DFT results

r2SCAN on r2SCAN+rVV10 geometries gives the reaction Si-O + HBr → Si-Br + H-O of one molecule with one Si-O bond in porous organosilicate glass (SiCOH) with two methyl groups to three Si (modelled as Si27C18O45H54) (at one 1.63 Å bond picked for a low product, with the attacked Si bonded to 3 O and 1 C, and the leaving O to 2 Si at an angle of 151° to the bond) (remark: not checked against measurements; the glass is a bond-switching model) a reactant complex energy with respect to the isolated molecule and the empty glass of -0.17 eV. PBE0-D3(BJ)//ωB97X-D3(BJ) gives the gas-phase ion-pair formation e⁻ + SiH(OEt) → SiH⁻ + OEt⁺ (rearranged) + e⁻ (remark: not checked against measurements) a thermochemical reaction threshold ΔE(0 K) of 9.46 eV. PBE0-D3(BJ) predicts that the gas-phase reaction GaH2(vinyl) → GaH3 + C2H2 has a size of the imaginary frequency along the reaction coordinate at the transition state of 789 cm^-1, an internuclear distance of the partially broken C-H bond in the activated complex of 1.805 Å, an internuclear distance of the partially broken Ga-C bond in the activated complex of 2.153 Å and a forming Ga-H bond length in the transition state of 1.636 Å. DFT (r2SCAN) predicts that a Zn atom (bonded to 5 O; 3.49 Å from the defect) at interstitial H (charge -1; as a hydroxyl; nearest metals Ga at 2.4 Å, In at 2.5 Å, Zn at 2.5 Å, In at 2.8 Å and In at 2.8 Å) in a-InGaZnO4 cooled at a rate of 270 × 10¹² K/s (remark: not checked against measurements; a learned potential made the glass; metals trap two of the electrons, and in HSE06 such forms are almost never as stable as charge +1; includes a lasting rearrangement of the glass; without the cell's charged background, about 0.2 eV higher per unit of positive charge; with the core hole its sign may differ) has an initial-state Zn 1s core-level binding energy shift relative to the Zn average in the defect-free film of 0.06 eV and an initial-state zinc 1s core-electron binding energy minus that of the same atom without the defect of -0.35 eV. ωB97M(2)//PBE0-D3(BJ) gives the gas-phase reaction GaH2(NiPr2) → GaH3 + iPrN=CMe2 (remark: not checked against measurements) a ΔH‡_298K for a single step of 134.6 kJ mol⁻¹. hybrid DFT (HSE06) gives v_B in cubic boron arsenide (space group F-43m) (total magnetization (μB): 3 for q = 0, 2 for q = -1) (remark: the spin is unsure; such values missed their lab check) a 0 K emission peak width (FWHM) for capture of a CBM electron by the 0 charge state of 0.12 eV and an emission FWHM at 0 K for hole capture in charge state -1 of 0.14 eV. LAK on r2SCAN+rVV10 geometries predicts that 2H-WS2 (P63/mmc) with Nb on 2% of the W sites (3.7×10²⁰ cm⁻³) (bulk layered crystal, periodic array of neutral dopants, at the undoped r2SCAN+rVV10 lattice, no spin-orbit coupling) (remark: not checked against measurements) has an energy of the VBM above the Fermi level for the undoped host at the same hole concentration, assuming rigid bands of 0.277 eV and a g(EF) of the undoped host in the rigid-band model at equal hole concentration of 2.1e+21 per eV per cm³. rev-vdW-DF2 gives the (110) surface of Rh2Si (space group Pnma) (outer planes as cut: Rh/Si/Si/Rh at depths of 0.0/0.2/0.4/0.6 Å, axes: 5.5 × 3.9 × 7.4 Å) (remark: not checked against measurements) a surface energy per unit area (at mid-range chemical potentials) of 2.4 J m-2, a surface energy per unit area (Si-poor limit) of 2.4 J m-2 and a surface energy per unit area (Si-rich limit) of 2.3 J m-2. HSE06-D3//r2SCAN+rVV10 gives HF adsorption complex on hydroxylated α-Al2O3(1-102) (4.1 terminal OH/nm², 4.1 bridging OH/nm²) (coverage 0.82 per nm², reacted: split into F (on Al) and H (on O), 1 F-H bond opened) (remark: not checked against measurements) an E_ads for reactive adsorption from the gas phase (negative if exothermic) of -2.47 eV. B2GP-PLYP-D3(BJ)//ωB97X-D3(BJ) gives gaseous HF (name: hydrogen fluoride) (remark: not checked against measurements) an adiabatic IE of 15.92 eV. PBEsol on r2SCAN geometries gives an extra Sr atom in amorphous fluorosilicate glass (SiOF) with 7% F (charge state q = 0, lowest-energy site per supercell, averaged over supercells) (remark: not checked against measurements; the glass is a bond-switching model) an E_sol (ref. bulk Sr) of -0.60 eV and a solution energy with a gas-phase Sr atom as reference of -2.41 eV. harmonic transition-state theory on rev-vdW-DF2 predicts that the surface reaction Al(CH3)2Cl_ads → Al(CH3)Cl_ads + CH3_ads on Al3Ta(110), Al termination (remark: this method missed its lab check on barriers; the saddle has no imaginary mode on a rigid slab) has a lg(k_fwd/s⁻¹) at 200 °C of 8.8, a lg(k_fwd/s⁻¹) at 300 °C of 9.6, a lg(k_fwd/s⁻¹) at 400 °C of 10.1, a log10 of the reverse rate constant in s⁻¹ at 300 °C, per site at unit coverages of 10.2 and a log10 of the reaction probability per incident gas molecule at 300 °C of 0.0. RPBE//rev-vdW-DF2 predicts that CCC on the mixed aluminum/rhodium-terminated RhAl (110) surface (remark: the same calculation in rev-vdW-DF2 missed its lab check) has a formation energy relative to CH4(g) and H2(g) of 7.49 eV. DFT (r2SCAN) predicts that Si substituting for Al at the coincidence interface of NiAl(110) with Si-terminated 3C-SiC(111) (optimal segregation site, A = 1.16 nm² per solute, coincidence lattice of 10:14 surface meshes, azimuthal rotation 10.9°, SiC strained by 1.4% and -0.6%) (remark: an idealized interface, with no sites tried inside the SiC) has a distance from the Si solute to the nearest Ni atom of 2.36 Å, a distance from the Si solute to the nearest Si atom of 2.39 Å, a distance from the Si solute to the nearest Al atom of 2.82 Å, a Bader partial charge of the Si impurity atom of -0.13 e and a V_Vor(Si solute) of 12.8 Å³. DFT (r2SCAN) gives a N_C-v_Si pair in 4H-silicon carbide (ground-state configuration in each charge state) (remark: its two charges lie on unlike sites or axes; not checked against measurements) a (-1/0) CTL above the VBM of 1.09 eV, a pressure coefficient of the (0/-1) charge transition level with respect to the valence band edge of -2 meV/GPa and a pressure coefficient of the (0/-1) transition level relative to the conduction band, as depth below the CBM of 4 meV/GPa. PBE0-D3(BJ)//ωB97X-D3(BJ) predicts that the gas-phase dissociative ionization e⁻ + GeH3Ph → GeH3 + Ph⁺ + 2 e⁻ (remark: not checked against measurements) has a thermochemical reaction threshold ΔE(0 K) of 11.86 eV.